Computed values

Compound & Case & Functional & Remark & (+1/0) charge transition level above the a-La2O3 VBM [eV] \\
\hline
oxygen-vacancy–hydrogen complex near the interface of an amorphous La2O3 film on amorphous SiO2 & z = 0.5 Å into amorphous La2O3, with z = 0 at interface 1 & r2SCAN meta-GGA & one site in one model; a metastable level in HSE06; the glass itself may hold the carrier; includes a wider rearrangement of the stack; the same calculation in HSE06 missed its lab check & 3.52 \\